Sc3Na2KSe6 (Cm) was studied in r²SCAN, where its E_f equals -1.83 eV/atom.
Al2ZrSi (I4/mmm) was studied in RPA@r²SCAN, where its E_f equals -0.46 eV/atom.
Within r²SCAN, CuPdTiY (F-43m) is found to have an E_f of -0.30 eV/atom.
Within r²SCAN, NiIn2 (P4/mmm) is found to have an E_f of -0.13 eV/atom.
Within GGA-PBEsol, CuTa (P4/nmm) is found to have an E_f of 0.14 eV/atom.
In2CuLiTe4 (I-42m) was studied in PET-OMat-S (machine-learned potential), where its E_f equals -0.46 eV/atom.
ordered Cs1.5Li1.5P (R-3m) was studied in SCAN (remark: doubtful: it includes the strain energy of another functional's geometry), where its E_f equals -0.56 eV/atom.
Within DFT-LDA, ReLi3O4 (I-42m) is found to have an E_f of -2.00 eV/atom.
Within GGA-PBEsol, Ca8AgPd3 (P422) is found to have an E_f of -0.42 eV/atom.
Within r²SCAN+rVV10, ZrBa2GeO6 (Fm-3m) is found to have an E_f of -3.11 eV/atom.
Within GGA-PBEsol, NaAgCd4Ga2Se8 (Pm) is found to have an E_f of -0.58 eV/atom.
GaAuTe2 (I-42d) was studied in r²SCAN, where its E_f equals -0.27 eV/atom.
Within SG4, V2CGe (R3m) is found to have an E_f of -0.59 eV/atom.
Within r²SCAN+D3(BJ), ordered W0.25Mo0.75S2 (P-6m2) is found to have an E_f of -1.05 eV/atom.
AuInI2 (C2/m) was studied in TPSS, where its E_f equals -0.26 eV/atom.
Within rSCAN, Ru2NiAl3 (Cmmm) (remark: doubtful: it includes the strain energy of another functional's geometry) is found to have an E_f of -0.78 eV/atom.
Sr2TeI2 (R-3m) was studied in r²SCAN+rVV10, where its E_f equals -2.14 eV/atom.
Ga4AuAg5Ca2 (Immm) was studied in r²SCAN, where its E_f equals -0.30 eV/atom.
Within PBEsol+D3(BJ)-ATM, AlGaBP3 (Imm2) is found to have an E_f of -0.24 eV/atom.
Within GGA-PBEsol, Al4NP2Sb (P-4m2) is found to have an E_f of -0.42 eV/atom.
Within r²SCAN, Mg2Hg2S3Se (R3m) is found to have an E_f of -0.92 eV/atom.
Bi4Mg4Rb3K (I4mm) was studied in PBEsol+D3(BJ) (remark: doubtful: it includes the strain energy of another functional's geometry), where its E_f equals -0.50 eV/atom.
Within BEEF-vdW, Rh2AuZn3 (Cmmm) is found to have an E_f of -0.38 eV/atom.
V3HfSi2C6 (P3m1) was studied in r²SCAN, where its E_f equals -0.05 eV/atom.